Calculated properties

At the PET-OMat-S (machine-learned potential) level, RbAuO₂ [Cmcm] shows an average κL at 300 K of 3.745 W/(m K) and an average lattice thermal conductivity of the isotopically pure crystal at 300 K of 3.752 W/(m K).
At the r²SCAN level, Sc₄S [R3̄m] (at 1 gigapascals) shows an electronic density of states near the Fermi level (within about 0.2 eV) of 1.217 states/eV per atom.
According to r²SCAN, NiAs-type BaO [P63/mmc] (+2.4% uniaxial strain along [1-100], other dimensions held) has an E_strain of 4.056 meV atom⁻¹ and a uniaxial stress (tension positive) of 2.580 GPa.
According to r²SCAN, Sr₃As₂P [P6̄2m] has a calculated bandgap of 0.4 eV.